Computed values

| Formula | System | Method | Remark | Segregation energy from a substitutional site in bulk Mo (negative if bound) [eV] |
|---|---|---|---|---|
| Ag at the bcc Mo Σ11 (332)[11̄0] symmetric tilt boundary | one Mo atom replaced by solute per 0.93 nm² of GB, 2.5 Å from the boundary plane | DFT (r2SCAN) | this method missed its lab check | -0.81 |